Computed values

optB86b-vdW on r2SCAN geometries predicts that vacancy-mediated palladium diffusion in hexagonal MoP [P-6m2, #187] (Mo sublattice, paired with V_Mo, rich limits at the elemental references or the onset of spontaneous vacancy formation, other compounds not considered) (remark: the same calculation in r2SCAN missed its lab check; a structure wasn't relaxed in its final electronic state; an upper bound; diffusion in real samples may be far faster) has an activation energy of diffusion with equilibrium vacancies (Mo-rich) of 5.94 eV and an activation energy of diffusion with equilibrium vacancies (P-rich) of 4.57 eV.